Calculated properties

r2SCAN meta-GGA predicts that CaAg6Sn2 [P4/mmm] has an a-axis length of 4.559 Å, a c of 9.281 Å, a crystal density of 7.961 g cm⁻³ and a mean NN distance of 2.861 Å. r2SCAN meta-GGA gives Cu<sub>4</sub>Al<sub>2</sub>InBS<sub>8</sub> [C2] ((001) biaxial strain, ε = +0.5%) an a-axis length of 7.459 Å, a lattice parameter b of 10.39 Å, a c of 7.424 Å, a crystal density of 3.983 g cm⁻³, a mean NN distance of 2.186 Å and a minimum first-shell distance around Cu of 2.271 Å. r2SCAN meta-GGA predicts that Hf<sub>3</sub>Zr<sub>3</sub>PtSb<sub>2</sub> [P-62m] ((11-20) biaxial strain, ε = +1%) has an a-axis length of 7.830 Å, a c of 3.730 Å, a crystal density of 10.56 g cm⁻³, a mean NN distance of 2.856 Å, a minimum first-shell distance around Hf of 2.677 Å and a maximum first-shell bond length around hafnium of 2.684 Å. HSE06 hybrid DFT predicts that antimony trisulfide [R-3c] (at a pressure of 0.5 GPa) has an a-axis length of 7.560 Å, a c of 17.05 Å, a crystal density of 4.011 g cm⁻³, a mean NN distance of 2.531 Å, a minimum first-shell distance around Sb of 2.531 Å and a maximum first-shell bond length around antimony of 3.102 Å. Experiment gives Sb2S3 (black, Pnma) at ambient pressure a density of 4.64 g/cm³ (298 K). r2SCAN+D3(BJ) predicts that HfSnS2Te2 [P-3m1] has an a-axis length of 3.798 Å, a c of 12.64 Å, a crystal density of 6.482 g cm⁻³ and a mean NN distance of 2.731 Å. HSE06 hybrid DFT gives In<sub>2</sub>GaBNP<sub>3</sub> [P1] ((010) biaxial strain, ε = -2%) an a-axis length of 5.168 Å, a lattice parameter b of 5.354 Å, a c of 6.000 Å, a crystal density of 5.099 g cm⁻³, a mean NN distance of 1.943 Å and a minimum first-shell distance around In of 2.187 Å. r2SCAN meta-GGA predicts that Mg2Pt4B [Cmmm] (-1% biaxial strain in the (001) plane) has an a-axis length of 4.129 Å, a lattice parameter b of 11.78 Å, a c of 4.239 Å, a crystal density of 13.53 g cm⁻³, a mean NN distance of 2.280 Å and a minimum first-shell distance around Pt of 2.065 Å. r2SCAN meta-GGA predicts that Hf<sub>2</sub>V<sub>3</sub>Rh [R-3m] ((0001) biaxial strain, ε = -1%) has an a-axis length of 5.081 Å, a c of 12.84 Å, a crystal density of 10.63 g cm⁻³, a mean NN distance of 2.697 Å, a minimum first-shell distance around Hf of 2.982 Å and a maximum first-shell bond length around hafnium of 3.208 Å. DFT (PBEsol) predicts that Mn<sub>2</sub>Co<sub>3</sub>Pt<sub>4</sub>Ni<sub>3</sub> [P2/m] has an a-axis length of 5.252 Å, a lattice parameter b of 2.652 Å, a c of 11.05 Å, a crystal density of 13.81 g cm⁻³, a mean NN distance of 2.561 Å and a β (conventional cell) of 103.7 °. DFT (PBEsol) gives Mn<sub>3</sub>Fe<sub>6</sub>Co<sub>2</sub>Ni<sub>4</sub> [P-1] (remark: doubtful) an a-axis length of 4.223 Å, a lattice parameter b of 4.225 Å, a c of 10.11 Å, a crystal density of 9.151 g cm⁻³ and a mean NN distance of 2.427 Å. HSE06+D3 predicts that Xe [Fm-3m] has an a-axis length of 6.599 Å, a crystal density of 3.035 g cm⁻³ and a mean NN distance of 4.666 Å. In the lab, it shows a = 6.21 Å (fcc, 88 K). In the lab, Xe (fcc, Fm-3m) shows a density of 3.77 g/cm³. r2SCAN meta-GGA gives Hg<sub>3</sub>Zn<sub>4</sub>Te<sub>7</sub> [R3m] ((0001) biaxial strain, ε = -3%) an a-axis length of 4.324 Å, a c of 78.43 Å, a crystal density of 6.892 g cm⁻³, a mean NN distance of 2.679 Å, a minimum first-shell distance around Te of 2.629 Å and a maximum first-shell bond length around tellurium of 2.795 Å.